## Ti3Te2Se (R32)
r2SCAN meta-GGA results
density: 6.629 g/cm^3
mean NN distance: 2.713 Å
a: 6.229 Å
cell parameter along the c axis: 10.69 Å
average bond length from Ti to its 6 closest atoms: 2.737 Å

## chalcopyrite MgSnSb2
evGW@r2SCAN results
theoretical bandgap: 1.2 eV

## CrFeSiGe (P4/nmm, no. 129), 1 + 1 superlattice
MS-PBEl results
density of electronic states g(E) within roughly 0.4 eV on either side of the Fermi level: 0.718 states/eV per atom
spin polarization around the Fermi energy: -73.20 %
maximum spin magnetic moment on a single atom: 1.852 μB

## HfRhPdAg (Pmmm, no. 47)
GGA-PBEsol results
reflectivity R(λ = 589 nm): 59.71 %
refractive index at 589 nm: 5.798
Im(ñ) at 589 nm: 3.369
Im(ñ) at 193 nm: 2.027

## Sc4SbAsS2 (R-3m, no. 166), 2 + 2 superlattice
vdW-DF2 results
remark: doubtful: it includes the strain energy of another functional's geometry
E_form: -1.5 eV/atom

## MnCoRu4Sb2 (P4/mmm, no. 123), 1 + 1 superlattice
PET-OMat-S (machine-learned potential) results
bulk modulus K: 177 GPa

## AgPN2 (I-42d, no. 122)
PET-OMat-S+D3(BJ) (machine-learned potential) results
second-order elastic constant C44: 105.8 GPa
highest phonon frequency at q = 0 for the cell used in the calculation: 1068 cm^-1
νH: 0.306
longitudinal wave speed cL in a polycrystal: 6.870 km s⁻¹
speed of sound (shear waves, polycrystal): 3.630 km s⁻¹
elastic Debye temperature θD: 543.7 K

## B1 SrO
G0W0+BSE results
binding energy of the first direct exciton: 0.420 eV
optical gap (lowest bright exciton): 4.772 eV
refractive index at 589 nm including excitonic effects: 2.019
experiment: refractive index 1.87 (average index)

## M-type LuTaO4 (C2/c, no. 15)
DD-PBE0 results
theoretical bandgap: 6.3 eV

## Ca6Mg2CN (P4/mmm), 1 + 1 superlattice
DFT-LDA results
remark: doubtful: it includes the strain energy of another functional's geometry
E_form: -0.3 eV/atom

## Ba2Co3Rh3Pb4 (P6/mmm, no. 191), 1 + 1 superlattice
DFT-LDA results
remark: doubtful
density of electronic states g(E) within roughly 0.4 eV on either side of the Fermi level: 0.973 states/eV per atom
spin polarization around the Fermi energy: -30.92 %
maximum spin magnetic moment on a single atom: 0.406 μB

## MnRhCoGa (F-43m)
r2SCAN meta-GGA results
density of electronic states g(E) within roughly 0.4 eV on either side of the Fermi level: 0.675 states/eV per atom
spin polarization around the Fermi energy: 0.51 %
Voigt–Reuss–Hill shear modulus: 89.41 GPa
polycrystalline Young's modulus (Hill): 228.4 GPa
second-order elastic constant C11: 244.1 GPa
second-order elastic constant C12: 134.2 GPa